| compound | symmetry | method | volume [Å³ per atom] |
|---|---|---|---|
| Cu₄Sn | R-3m | DFT-LDA | 13.8 |